DFT results

r²SCAN-D4//ωB97X-D3(BJ) gives the gas-phase dissociative electron attachment e⁻ + YHEt2 → YHEt + C2H5⁻ (remark: not checked against measurements) a thermochemical threshold energy at 0 K of 3.08 eV.
ωB97M-V/SMD//B3LYP-D4 with 12 explicit outer waters plus a DLPNO-CCSD(T) correction found without them gives the aqueous deprotonation reaction [Zn(C6H5O2)(H2O)4]⁺ → [Zn(C6H4O2)(H2O)4] + H⁺ (ligand, in any protonation state: catecholate) (remark: the same calculation in ωB97M-V/SMD missed its lab check; the method's mean absolute error on like measurements is 1.9 log units) a pKa at 25 °C of 7.7.
rev-vdW-DF2//r²SCAN+rVV10 predicts that CF on clean Si(100)-p(2×2) with buckled dimers (coverage 0.85 × 10¹⁴ cm⁻², molecular state) (remark: the same calculation in r2SCAN+rVV10 missed its lab check; at best metastable, as a reacted form is lower in r2SCAN+rVV10) has an adsorption energy (negative if bound) of -3.40 eV.
LAK ΔSCF on r²SCAN geometries predicts that an O atom (neighbours Ga at 1.87 Å (which has 4 O), Ga at 1.87 Å (4 O), Ga at 1.88 Å (4 O)) in amorphous In-Ga-Zn oxide (In:Ga:Zn = 1:3:2) (defect-free, quenched sample 4) (remark: not checked against measurements; a learned potential made the glass) has a core-level O 1s binding-energy shift (relative to its element's mean in the defect-free film) of 0.76 eV.
BEEF-vdW on rescaled rev-vdW-DF2 geometries gives Ni in place of one Ta atom 4.2 Å below the Si-terminated TaSi2(10-12) surface (remark: the same calculation in rev-vdW-DF2 missed its lab check on pure metals) a substitution energy (Ni taken from ferromagnetic solid Ni, Ta returned to solid Ta) of 2.36 eV.
a collision-limit estimate on ωB97M(2)//PBE0-D3(BJ) predicts that the gas-phase reaction In(OAc)3 → In(OAc)2 + OAc (remark: not checked against measurements) has a log10 of an upper bound on the high-pressure rate constant in s⁻¹ (200 °C) of -25.4, a log10 of an upper bound on the high-pressure rate constant in s⁻¹ (300 °C) of -17.5 and a log10 of an upper bound on the high-pressure rate constant in s⁻¹ (400 °C) of -11.9.
scalar-relativistic LDA gives a two-atom system of uncharged Ca and Tl in free space (lowest-energy state found, with respect to the isolated atoms) (remark: not checked against measurements; lacks spin-orbit coupling, which matters here) an interaction energy (1 Å apart) of 178.7 eV, an interaction energy (1.1 Å apart) of 118.8 eV, an interaction energy (1.2 Å apart) of 80.28 eV, an interaction energy (1.3 Å apart) of 54.91 eV, an interaction energy (1.4 Å apart) of 37.88 eV and an interaction energy (1.5 Å apart) of 26.18 eV.
rev-vdW-DF2//r²SCAN+rVV10 gives the reaction [C4H12NSi]H* + MoCl5 → [C4H12NSi]MoCl4* + HCl at a full inhibitor layer of bis(dimethylamino)dimethylsilane (bound by SiMe2(NMe2)2 + 2 H* → SiC4H13N* + C2H7N; 2.0 per nm²) on OH-terminated a-WO3 (4.1 OH/nm²) as a model for tungsten native oxide (1.46 nm² of surface per supercell) (remark: not checked against measurements; one patch of a glass that a learned potential made; other bonds change too; the reference layer relaxed to a lower form) a transition-state energy (relative to the separated reactants) of -0.24 eV and an activation barrier (from the adsorbed state) of 0.36 eV.
transition-state theory on HSE06-D3(BJ)//r²SCAN+rVV10 predicts that the reaction Si-H* + SiMe3(NMe2) → Si-NMe2* + SiHMe3 (SiMe3(NMe2) = (dimethylamino)trimethylsilane) on 4H-SiC(0001) surface with each outermost Si atom capped by a single H (0.98 nm² supercell, gas pressure 10 Pa) (remark: r2SCAN+rVV10 missed its lab check on sticking probabilities; on the hexagonally stacked one of this polytype's two terraces; with estimated vibrations) has a log10 of the net rate per site in s⁻¹, ignoring competing reactions (150 °C) of -36.2, a log10 of the net rate per site in s⁻¹, ignoring competing reactions (250 °C) of -29.8, a log10 of the net rate per site in s⁻¹, ignoring competing reactions (350 °C) of -25.4 and a log10 of the net rate per site in s⁻¹, ignoring competing reactions (450 °C) of -22.2.
r²SCAN+rVV10 predicts that Hf(NEtMe)4 adsorbed on bare CoSi2(111), ending in a Si-Co-Si trilayer (coverage 0.91 × 10¹⁴ cm⁻², molecular state) has a deformation energy of the surface of 0.27 eV, a deformation energy of the adsorbate of 3.59 eV, an interaction energy of the deformed adsorbate and surface of -7.39 eV and a nonlocal dispersion term of the adsorption energy of -1.48 eV.
transition-state theory on r²SCAN+rVV10 gives the reaction Hf(NMe2)4 → Hf(NMe2)3* + NMe2* (Hf(NMe2)4 = tetrakis(dimethylamido)hafnium) at a full inhibitor layer of trimethoxy(propyl)silane (bound by Si(nPr)(OMe)3 → SiC5H13O2* + CH2O* + ½ H2; 2.0 per nm²) on bare Mo(110) (1.54 nm² cell, gas at 10 Pa) (remark: not checked against measurements; an unconfirmed saddle; the inhibitors move aside, over an unknown barrier; the product can fall back, so it assumes a further step that takes 1 s; with estimated vibrations) a log10 of the net rate per site in s⁻¹, ignoring competing reactions (150 °C) of -15.1, a log10 of the net rate per site in s⁻¹, ignoring competing reactions (250 °C) of -15.9 and a log10 of the net rate per site in s⁻¹, ignoring competing reactions (350 °C) of -16.4.
CCSD(T)//ωB97X-D3(BJ) gives the dissociation of HOCl into OH and Cl in the gas phase (remark: not checked against measurements) a bond dissociation energy at 0 K of 2.30 eV.